First-principles data

Q: What does r2SCAN+rVV10 give for the etch step *Hf + *OH + HF(g) → *Hf-F + H2O(g) (HF turning OH into H2O) on aminated monoclinic HfO2(001) surface carrying 3.8 μ-NH2 and 3.8 μ-OH groups per nm² (in-plane supercell area: 1.06 nm2) (remark: the path doesn't form the gaseous product; the surface is metastable, as it has a lower form)?
A: The ZPE correction to Ea (from the adsorbed state) is -0.07 eV and the zero-point energy correction to the transition-state energy, relative to the separated reactants is 0.02 eV.

Q: What does r2SCAN+rVV10 give for the reaction Si-H* + Ti(C5Me5)(OMe)3 → Si-Ti(C5Me5)(OMe)2* + MeOH (ligand exchange on a hydrogen-ended surface) on 2×1-reconstructed Si(100) surface with each dimer atom capped by a single hydrogen atom (computational cell spanning 1.18 nm^2) (remark: the saddle may be that of another motion)?
A: The ZPVE correction to ΔE‡ referenced to the adsorbed reactants is 0.06 eV and the zero-point energy correction to the transition-state energy relative to the separated reactants is 0.07 eV.

Q: What does r2SCAN+rVV10 give for the reaction F* + H* → HF(g) (recombinative desorption) at two bonded surface atoms (Ge-F and Sn-H) on H-terminated Ge(110) except at the reaction site (1.36 nm² simulation cell)?
A: The E_ZPE(TS) − E_ZPE(initial state) is -0.07 eV and the ΔE_ZPE of the reaction, with the products at infinite separation is 0.01 eV.

Task: estimate the r2SCAN+rVV10 result for the etch step (*Si)GeCl3 + *Si-Cl → *Si-*Si + GeCl4(g), where the two that stay were already bonded before the step (GeCl4 leaving, with a neighbour's Cl; once the site has reacted with 2 HCl) on chlorine-passivated Si0.5Ge0.5(100)-2×1 surface with a single Cl bonded to every dimer atom (initial d(Ge-Cl) = 2.15, 2.16, 2.16 Å and d(Ge-Si) = 2.45 Å at the reacting Ge, 2.45 Å bond broken, cell area 1.22 nm²) (remark: includes the strain of a crowded layer; one random arrangement of the alloy; the saddle covers only part of the step).
Answer: ΔE_ZPE‡ -0.06 eV